| formula | space group | system | functional | result |
|---|---|---|---|---|
| spinel MgCo2O4 | - | - | DFT (PBEsol) | longitudinal speed of sound in a polycrystal 7.667 km/s; transverse speed of sound in a polycrystal 3.677 km/s; elastic Debye temperature 583.6 K |
| Cu2MnSiSSe3 | Cm | - | DFT (PBEsol) | elastic Debye temperature 272.7 K; hole mass (harmonic mean over directions) 0.353 m_e |
| ZrC12 | No. 225 | - | HISS | calculated band gap 0.0 eV |
| CrInTe4 | No. 10 | - | DFT (PBEsol) | lattice constant a 5.731 Å; lattice constant b 3.864 Å; lattice constant c 7.466 Å; density 6.869 g/cm³; mean distance to the nearest neighbour 2.701 Å; β of the conventional cell 98.01 ° |
| Ta3Nb2Ni | No. 65 | keeping the Ta3V2Ni lattice | DFT (PBEsol) | density of states within about 0.2 eV of the Fermi level 0.782 states/eV per atom |
| MnCo5Ga6 | Cmmm | - | PET-OMat-S (machine-learned potential) | volume 12 Å³/atom |
| Nb4CoPtAl6 | No. 164 | -2.4% equibiaxial strain in (0001), other strain components zero | r2SCAN meta-GGA | mean distance to the nearest neighbour 2.552 Å; shortest distance from Al to its first shell of neighbours 2.399 Å; longest distance from Al to its first shell of neighbours 2.962 Å |
| Sn2Cd2S3Se | Pmm2 | - | HSE06 hybrid DFT | onset of strong absorption (10 per μm) 2.293 eV; reflectance at 589 nm 25.68 %; refractive index at 589 nm 3.024; extinction coefficient at 589 nm 0.286; refractive index at 193 nm 1.818; extinction coefficient at 193 nm 1.988 |
| Y2TeS | No. 194 | - | DFT-LDA | volume 23 Å³/atom |
| CaC2 | No. 139 | - | AM05 | electron effective mass 0.44 m_e |
| Cs3ClBr2 | No. 164 | - | HSE06 hybrid DFT | calculated smallest direct gap 5.535 eV; shear modulus (Hill average) 5.63 GPa; Young's modulus (Hill average) 14.52 GPa; elastic constant C11 18.57 GPa; elastic constant C12 6.78 GPa; elastic constant C13 9.16 GPa |
| MnN | No. 139 | - | DFT (PBEsol) | magnetic moment 0.0 μB/atom |